We ran DFT (PBEsol) on tetragonal Pd$_5$TlSe [P4/mmm, no. 123] (cell parameters taken from Pd$_5$CaSe) and found that its density of states within about 0.2 eV of the Fermi level is 0.474 states/eV per atom.
We ran WC on PbSi3C2Ge2 [Cmm2] (-3% uniaxial strain along [001]) and found that its density of states within about 0.2 eV of the Fermi level is 0.273 states/eV per atom.
When orthorhombic CaMgHfGe$_2$ [Cmmm, no. 65] ((001) plane strained biaxially by +1%) is calculated with DFT (PBEsol), the density of states within about 0.2 eV of the Fermi level is 0.300 states/eV per atom, the energy relative to the unstrained cell is 1.700 meV/atom and the mean in-plane stress, positive in tension is 1.301 GPa.
We ran SCAN on Pd4Al3Ge [R3] and found that its density of states within about 0.2 eV of the Fermi level is 0.199 states/eV per atom.
We ran r2SCAN+rVV10 on hexagonal ScIn$_2$P$_2$Bi [P$\bar{6}$m2, no. 187] and found that its density of states within about 0.2 eV of the Fermi level is 0.556 states/eV per atom.
We ran DFT (PBE) on orthorhombic WVO$_4$ [Cmmm, no. 65] and found that its density of states within about 0.2 eV of the Fermi level is 0.616 states/eV per atom.
When tetragonal NaAgHgO$_2$ [I4mm, no. 107] is calculated with DFT (PBEsol), the density of states within about 0.2 eV of the Fermi level is 0.119 states/eV per atom.
When TiTaGeSi3 [C2] (at 3 GPa) is calculated with DFT (PBE), the density of states within about 0.2 eV of the Fermi level is 0.265 states/eV per atom.
We ran DFT (PBEsol) on tetragonal ZrGa$_3$ [I4/mmm, no. 139] and found that its density of states within about 0.2 eV of the Fermi level is 0.276 states/eV per atom, its mean Fermi velocity is 7.348 10⁵ m/s, its Drude plasma energy (mean over directions) is 5.079 eV, its Drude plasma energy (in the basal plane) is 5.221 eV, its Drude plasma energy (along c) is 4.782 eV and its resistivity times mean free path, ρλ (mean over directions) is 15.30 10⁻¹⁶ Ω m².
When a two-dimensional crystal of nickelous oxide (NiO) (both in-plane lattice constants changed by +0.75%) is calculated with DFT-LDA, the density of states within about 0.2 eV of the Fermi level is 0.947 states/eV per atom, the spin polarisation near the Fermi level is -25.04 %, the largest spin moment on one atom is 0.631 μB, the energy relative to the unstrained cell is 1.812 meV/atom and the mean in-plane stress, positive in tension is 1.059 N/m.
We ran r2SCAN meta-GGA on tetragonal MoMn$_3$Zn$_4$ [P4/mmm, no. 123] and found that its density of states within about 0.2 eV of the Fermi level is 0.533 states/eV per atom, its spin polarisation near the Fermi level is -14.75 % and its largest spin moment on one atom is 3.559 μB.
When trigonal Cu$_2$Al$_3$ [P$\bar{3}$m1, no. 164] (biaxially strained by +1.6% in the (0001) plane, cell otherwise fixed) is calculated with DFT-LDA, the density of states within about 0.2 eV of the Fermi level is 0.272 states/eV per atom, the energy relative to the unstrained cell is 6.759 meV/atom and the mean in-plane stress, positive in tension is 4.372 GPa.